Calculated properties

According to rev-vdW-DF2//r2SCAN+rVV10, the etch step (*Si)GeF3 + *Si-F → *Si + *Si + GeF4(g) (GeF4 leaving, with a neighbour's F; once the site has reacted with 2 F2) on Si0.5Ge0.5(100)-(2×1), with one F on each dimer atom (at a site where one Ge atom starts bonded to F at 1.70, F at 1.74, F at 1.75, Si at 2.38 Å, 1.22 nm² cell) (remark: r2SCAN+rVV10 missed its lab check on barriers; a higher saddle may lie on the way; a lower path may exist; one random arrangement of the alloy; other bonds change too; the saddle covers only a later part of the step; the saddle covers only part of the step) has an E_a,reverse relative to an intermediate of 0.69 eV.